Compound & Case & Functional & Remark & Energy relative to the P3m1 order with 60% unlike pairs [meV/atom] \\
\hline
1T-PtSSe & P3m1 order with 100% unlike pairs & DFT (r2SCAN) & doubtful: it includes the strain energy of another functional's geometry & -2.339 \\